DFT results

formula	space group	system	method	surface energy γ [J m-2]
KNa₂AuO₂	Pnnm, No. 58	(010) facet	r²SCAN	0.5